Formula; System; Theory; Remark; sum of As atomic spin populations [electrons]; sum of Ga atomic spin populations [electrons]; sum of Se atomic spin populations [electrons]
gallium arsenide; Ga vacancy neighboring substitutional Se on the As site, charge -1, spin 1/2, about Cs symmetry; HSE06; probably depends on the cell's size; 0.85; 0.14; 0.01